Computed values

crystal, symmetry, system, method, remark, result
titanium disilicide (TiSi2), No. 70, "C54-type structure, setting with b < a < c, [110] tensile loading, remaining stresses relaxed to zero", DFT-PBEsol, -, tensile stress (true) at 15% extension 25.3 GPa; tensile stress (true) at 17.5% extension 26.2 GPa; tensile stress (true) at 18.8% extension 26.2 GPa; tensile stress (true) at 19.4% extension 26.3 GPa; tensile stress (true) at 19.7% extension 26.4 GPa; tensile stress (true) at 20% extension 26.1 GPa
the reaction Pt(CH3)2(cod)(g) + 2 SiH3Cl(g) → PtSi(s) + SiCl2(g) + 4 C2H2(g) + 5 H2(g) + 2 CH3(g), -, "cod: 1,5-cyclooctadiene", rev-vdW-DF2, "this method missed its lab check, putting depositions too far uphill", ΔE_elec of reaction 12.83 eV; reaction free energy at 200 °C with each gas at 1 bar 5.21 eV; reaction free energy at 300 °C with each gas at 1 bar 3.87 eV; reaction free energy at 400 °C with each gas at 1 bar 2.51 eV
an O vacancy holding one H in amorphous InGaZnO4 (cooled at 3 K/ps), -, "charge 0, with H bonded to Zn at 1.64 Å, In at 2.17 Å, and 2.58 Å from the nearest O", DFT-r2SCAN, a learned potential made the glass, Bader charge of H -0.46 e
clean tungsten (110) surface, -, "reaction HfCp(NMe2)3 → Hf(C5H5)(NMe2)2* + NMe2* (HfCp(NMe2)3 = (cyclopentadienyl)tris(dimethylamido)hafnium) at a full inhibitor layer of ethanethiol (bound by EtSH → C2H5S* + ½ H2; 6.1 per nm²), cell footprint 1.48 nm², gas pressure set to 10 Pa", transition-state theory on r²SCAN+rVV10, "not checked against measurements; from a constrained structure, not a true saddle; the final products' energy is unknown; with estimated vibrations", "log10 of the net rate per site in s⁻¹ at 150 °C, ignoring competing reactions -66.1; log10 of the net rate per site in s⁻¹ at 250 °C, ignoring competing reactions -54.8; log10 of the net rate per site in s⁻¹ at 350 °C, ignoring competing reactions -47.1"
the gas-phase reaction MoF5(OtBu) → MoF5 + OtBu, -, -, a collision-limit estimate on CCSD(T)//PBE0-D3(BJ), not checked against measurements, log10 of the upper-bound first-order rate constant (s⁻¹) in the high-pressure limit at 200 °C -12.8; log10 of the upper-bound first-order rate constant (s⁻¹) in the high-pressure limit at 300 °C -7.2; log10 of the upper-bound first-order rate constant (s⁻¹) in the high-pressure limit at 400 °C -3.3
amorphous Al2O3 with 7.2 OH per 100 Å² of surface, -, "dicarbonyl(methylcyclopentadienyl)(nitrosyl)molybdenum adsorbed on a full inhibitor layer of acetic acid (bound by AcOH + OH* → C2H3O2* + H2O; 5.4 per nm²), less one molecule per cell,, A = 1.11 nm² per cell", ωB97M-V//r²SCAN+rVV10, not checked against measurements; one patch of a glass that a learned potential made; the reference layer relaxed to a lower form; the slab has a lower form, molecular ΔE_ads (negative for binding) -1.06 eV
the gas-phase dissociative electron attachment e⁻ + MoCl5(SMe) → MoCl5 + SMe⁻, -, -, r²SCAN-D4//ωB97X-D3(BJ), not checked against measurements, thermochemical reaction threshold ΔE(0 K) -0.86 eV
zinc-blende SiGe, -, "silicon vacancy complexed with a boron dopant on a silicon site, an ordered alloy, charge -1, spin 1, about Cs symmetry, nucleus: Si with 4 Ge at 2.40 to 2.42 Å, 4.44 Å from the atom with the most spin, mean of 2 alike", DFT-HSE06, the isotropic part lacks core polarization, ²⁹Si Fermi contact term -13.2 MHz; b(²⁹Si) (A∥ = a + 2b) -3.02 MHz
"Si₂O≡Si• defect at the SiO2/Si0.75Ge0.25(001) interface, Si0.75Ge0.25 pseudomorphic to Si", -, "0.7 Å into the Si0.75Ge0.25 from interface 2, total charge 0, reaction: Si• + H2O → Si-OH + H", DFT-HSE06, "one path at one site in one model; the released atom ends up bonded, not free; an end point may not be fully relaxed; more than one step, with one saddle converged; not checked against measurements", energy at the top of the minimum-energy path relative to the unreacted neutral dangling bond and isolated H2O 1.11 eV
(0001) surface of β-Si3N4 bearing 6.0 NH2 and 6.0 NH per square nanometer, -, "band of the twist of NH2 bonded to Hf and Si (mixed with the wag of NH2 bonded to Hf and Si; 2 modes per cell) at the reacting site before the step N-HfCl3* + NH3 → N-HfCl2(NH2)* + HCl (earlier: HfCl4 binds at N-H and loses Cl as HCl), in-plane cell area of 1.5 nm²", rev-vdW-DF2, not checked against measurements, "infrared intensity I⊥ (per cell, field perpendicular to the surface plane) 12 km/mol"
free-standing (001) slab of tetragonal (P42/nmc) HfO2 with 6 cation layers, -, "indexed with a = 3.6 Å, b = 3.6 Å, c = 5.2 Å, 1 × (O → NH) per 25 Å² on each surface", HSE06 on r²SCAN+rVV10 geometries, this method missed its lab check; it may have no barrier to the lower form; sensitive to the arrangement of H; only metastable; the k-mesh can miss a band edge, ionization energy (IE) from the bulk VBM to the mean vacuum level of the two faces 8.01 eV
reaction Ru(EtCp)(dmpd)* + O* → Ru(EtCp)* + CH3C(CH2)CHC(CH2)(CH3)O* on Ru(10-15), -, "dmpd: 2,4-dimethylpentadienyl", rev-vdW-DF2, this method puts whole depositions too far uphill, reaction energy with each species adsorbed separately -0.66 eV
pristine p(2×2) Si(100) with tilted dimers versus an amorphous Al2O3 surface with a coverage of 7.2 OH per nm², -, "initial uptake of SnCl4 with no inhibitor, gas-phase precursor at a pressure of 10 Pa", transition-state theory on HSE06-D3(BJ)//r²SCAN+rVV10 (no better than guessing on published processes), "r2SCAN+rVV10 missed its lab check on sticking probabilities; first steps on ideal surfaces, not a film's selectivity; one patch of a glass that a learned potential made; the slab has a lower form; this approach missed its lab check on selectivity; uptake on bare Si may be too high", log10 of the ratio of the uptake rate on bare Si to that on Al2O3 at 250 °C 0.0; log10 of the ratio of the uptake rate on bare Si to that on Al2O3 at 400 °C 0.0; log10 of the ratio of the uptake rate on bare Si to that on Al2O3 at 550 °C 0.3
AlI2(a) → AlI(a) + I(a) on NiAl(110)-Al/Ni, -, -, harmonic transition-state theory on rev-vdW-DF2, this method missed its lab check on barriers, log10 of the rate constant of the forward reaction in s⁻¹ at 200 °C 11.2; log10 of the rate constant of the forward reaction in s⁻¹ at 300 °C 11.4; log10 of the rate constant of the forward reaction in s⁻¹ at 400 °C 11.5; log10 of the backward rate constant in site⁻¹ s⁻¹ at 300 °C and unit coverages 10.5
tetragonal rutile stannic oxide, -, "scandium dopant on a tin site, charge -1, atom: O with 2 Sn at 2.02 to 2.04 Å and 1 Sc at 2.10 Å, 2.1 Å from the defect", DFT-r2SCAN, -, QTAIM atomic charge of O in the ground state -1.31 e; Δq_Bader(O) relative to the pristine bulk -0.02 e
a free-standing (101) film of 5 cation layers cut from tetragonal (P42/nmc) Hf0.5Zr0.5O2, -, "indexed on a 3.6 × 3.6 × 5.2 Å cell, Hf and Zr in alternate planes, at +3% biaxial strain, bare", r²SCAN on r²SCAN+rVV10 geometries, not checked against measurements; it may have no barrier to the lower form; only metastable, "surface formation energy (mean of both faces, relative to the equally strained crystal) 1.38 J m-2; total energy referenced to the zero-strain bulk monoclinic phase (space group P21/c) 557.4 meV per cation; vacuum level of the positively polarized surface relative to the negatively polarized surface -0.11 eV"
aqueous cleavage of the Si-Si bond of Si(SiH3)(CH3)(OH)-SiH3 (a cluster model of silicon with carbon) by HF, -, "3 extra explicit H2O, [etchant] = 1 M, associative pathway", ωB97M-V/C-PCM//B3LYP-D4, this method missed its lab check, Gibbs free energy of the reactant complex relative to the separated reactants at 25 °C 20.7 kJ/mol; G(TS1) − ΣG(isolated reactants) at 25 °C (Si–F bond formation and 2 H transfers) 86.6 kJ/mol; Gibbs free energy of the intermediate (adduct) relative to the separated reactants at 25 °C 78.3 kJ/mol; Gibbs free energy of TS2 (Si–Si cleavage with 2 H transfers) relative to the separated reactants at 25 °C 95.6 kJ/mol; ΔG of the product complex vs. separated reactants (25 °C) -104.5 kJ/mol
HfClBr⁻(g) → HfCl⁻(g) + Br(g), -, -, ωB97M-V//ωB97X-D3(BJ), not checked against measurements, dissociation energy at 0 K 5.46 eV
La2Ni2In, No. 55, "after r2SCAN structural relaxation, unit cell with c < a < b", LAK + Boltzmann transport with a constant mean free path, not checked against measurements, three-axis-averaged transverse orbital Δρ/ρ(0) at Bℓ = 100 T nm (ℓ the mean free path) 4.3 %; three-axis-averaged transverse orbital Δρ/ρ(0) at Bℓ = 1000 T nm (ℓ the mean free path) 80 %; three-axis-averaged longitudinal orbital magnetoresistance at Bλ = 100 T·nm 1.6 %; three-axis-averaged longitudinal orbital magnetoresistance at Bλ = 1000 T·nm 25 %
dissociation of SnCl2Br⁻ into SnCl2 and Br⁻ in the gas phase, -, -, ωB97M-V//ωB97X-D3(BJ), not checked against measurements, dissociation energy at 0 K 2.10 eV
amorphous oxide with a metal composition of In:Ga:Zn = 4:2:3, -, O atom (of those within 4 Å) whose 1s level changes most at an O vacancy (charge +2), r²SCAN ΔSCF, "not checked against measurements; a learned potential made the glass; without the cell's charged background, about 0.2 eV higher per unit of positive charge; some sites aren't minima in HSE06; some sites include a lasting rearrangement of the glass", "O 1s BE shift vs. the defect-free film's O mean (average of 21 sites) 0.46 eV; XPS binding-energy shift of O 1s from the oxygen average in the defect-free film (lowest value among 21 sites) -0.97 eV; highest O 1s core-level shift among 21 sites, relative to the mean O 1s binding energy of the defect-free film 1.48 eV; mean O 1s binding energy of the 3 sites bound to 2 In, 1 Ga and 1 Zn minus that of all O atoms in the defect-free film 0.80 eV; O 1s core-level binding energy shift relative to the O average in the defect-free film, averaged over the 3 sites bonded to 3 In and 1 Zn 0.13 eV"
MoO2(C2H5)Br adsorbed on the Mo(110) surface, -, -, rev-vdW-DF2, -, "shortest bond between an Mo atom of the adsorbate and an Mo atom of the surface 2.48 Å; d(Br_ads–Mo_surf), shortest 2.80 Å; d(C_ads–Mo_surf), shortest 2.61 Å; d(O_ads–Mo_surf), shortest 2.10 Å; Mo–Br bond distance in the adsorbate 2.65 Å; maximum Mo-C bond length within the adsorbate 2.56 Å"
"bare NiSi(010), in the setting Pnma, whose b is the shortest axis", -, "surface Si atom (bonded to 4 Ni and Si, and to F of the adsorbate; 0.1 Å above the adsorbate-free surface's top heavy atom; one of 3 alike) beside reacted ClF3 (split into Cl (on Si) and 3 × F (on Si)), coverage 0.89 per nm²", r²SCAN ΔSCF on r²SCAN+rVV10 geometries, "its lab check passed, but had no case like this; the thin slab distorts; the surface is metastable, as it has a lower form; other products may be lower", "Si 2p3/2 core-level binding energy relative to EF (calibrated against one experimental peak) 99.95 eV; ΔEB(Si 2p3/2) relative to the substrate line 0.39 eV; Si 2p3/2 XPS shift due to initial-state effects, measured from the substrate's own peak 0.10 eV; screening component of the substrate-referenced silicon 2p3/2 binding-energy shift 0.29 eV"
dissociation of adsorbed Cu(CH3C(O)CHC(CH2)O) into adsorbed Cu and adsorbed CH3C(O)CHC(CH2)O on Al-terminated θ-CuAl2(001), -, -, rev-vdW-DF2, -, "Cu-O bond length in the transition state (breaking bond) 2.97 Å; abs(ν_imag) at the TS, rigid slab 27 cm-1; Bader charge on the adsorbate in the transition state (net) -2.44 e; zero-point energy correction to the forward activation energy 0.00 eV"
surface reaction SiH2CH3(a) → CH3(a) + SiH2(a) over Si-terminated IrSi(011) (axes b < a < c), -, -, harmonic transition-state theory on r²SCAN+rVV10//rev-vdW-DF2, the same calculation in rev-vdW-DF2 missed its lab check on barriers, log10 of the rate constant of the forward reaction in s⁻¹ at 200 °C 4.1; log10 of the rate constant of the forward reaction in s⁻¹ at 300 °C 5.6; log10 of the rate constant of the forward reaction in s⁻¹ at 400 °C 6.6; log10 of the backward rate constant in site⁻¹ s⁻¹ at 300 °C and unit coverages 2.5
amorphous In2O3, -, "In atom (bonded to 6 O; 3.91 Å from the defect) at interstitial H (charge +1; as a hydroxyl; nearest metals In at 2.6 Å, In at 2.8 Å, In at 2.9 Å, In at 3.2 Å and In at 3.3 Å)", LAK on r²SCAN geometries, "such values missed their lab check, which had only other elements; a learned potential made the glass", ¹¹⁵In quadrupole coupling C_Q (eQV_zz/h) -73 MHz
reaction Al(Me-amd)(CH3)2* → Al(Me-amd)(CH3)* + CH3* on Cu(111), -, "Me-amd: N,N'-dimethylacetamidinate", RPBE//rev-vdW-DF2, this method puts whole depositions too far uphill, reaction energy with each species adsorbed separately -0.40 eV
Sb occupying Si sites at the coincidence-lattice interface of B20-structured CoSi(001) against Ti-terminated TiN(111), -, "solute at the most compressed of the Si sites, 1.15 nm² of interface per solute, matching 6:15 surface unit cells, rotated 0°, TiN at 1.5% and -2.4% strain", DFT-r2SCAN, "not checked against measurements; an idealized interface, with no sites tried inside the TiN; the host has moments that may be an artifact; the interface was relaxed in a higher electronic state", E_seg vs. substitutional solute in bulk CoSi (E_seg < 0: segregation favored) 0.13 eV
an isolated pair of neutral O and Ca atoms, -, "lowest electronic state found, spin-unrestricted", scalar-relativistic LDA, unlike r2SCAN's, 2M_S at R = 0.4 Å 2; 2M_S at R = 0.45 Å 2
F-terminated α-quartz SiO2(0001) (9.7 F/nm²), -, "etch step (*O)2SiF2 + COF2(g) → (*O)SiF3 + *OCOF (COF2 breaking the Si-O back bond), simulation cell of 1.44 nm²", rev-vdW-DF2//r²SCAN+rVV10, r2SCAN+rVV10 missed its lab check on barriers, "E_act (adsorbed reactants → TS) 2.24 eV; barrier height relative to the separated reactants 2.04 eV; activation energy of the reverse reaction 1.35 eV; effective activation energy Ea,eff (greatest rise from any state to any later state) 2.24 eV"
wurtzite GaN co-doped with Ca (25% of cation sites) and Ge (25% of cation sites), -, "fully relaxed, single Ga24Ca12Ge12N48 SQS, single domain", DFT (LDA), not checked against measurements, "e33 1.17 C m⁻²; e31 -0.48 C m⁻²; e15 -0.28 C m⁻²; e31,eff of a substrate-clamped thin film -1.00 C m⁻²"
gas-phase reaction InMe2(NHtBu) → InMe2(NH2) + Me2C=CH2, -, -, CCSD(T)//PBE0-D3(BJ), not checked against measurements, "reaction enthalpy change, ΔH_rxn (298 K) 64.5 kJ/mol"